Calculated properties

Cd2Mg3ZnO6 (P1) by PBEsol -> elastic Debye temperature 375.3 K
Mg2Pb3S3Se2 (R-3m), biaxially strained by -1% in the (10-10) plane by r²SCAN -> volume 23.9 Å³/atom
MnRh2Sn (I4/mmm) by LDA -> density of states within about 0.4 eV of the Fermi level 0.396 states/eV per atom, largest spin moment on one atom 3.653 μB
I5InK2 (C2) by CAM-B3LYP+SOC -> computed band gap 5.29 eV
MnNi2Pt2 (C2/m) by HSE06 -> computed band gap 0.00 eV
MgHgGe2As4 (I-4) by AM05 -> volume 25.0 Å³/atom
CZnZr2 (R-3m) by vdW-DF3-opt1 -> density of states within about 0.2 eV of the Fermi level 0.351 states/eV per atom, mean Fermi velocity 4.572 10⁵ m/s
Ag2Pb2S3 (C2/m) by GW (G0W0@r2SCAN) -> computed smallest direct gap 1.591 eV
Cs4MoWO4S4 (C2) by PBEsol -> mean electron mass 2.07 m_e
PbSi5Sn2 (P-42m), uniaxially strained by -2.25% along [001] by GFN1-xTB (tight binding) -> volume 26.6 Å³/atom
AlAuS2 (R-3m) by r2SCANh -> computed band gap 2.58 eV
Pd3Pt6ScY2 (C2/m), biaxially strained by +1.5% in the (010) plane by r²SCAN -> volume 17.0 Å³/atom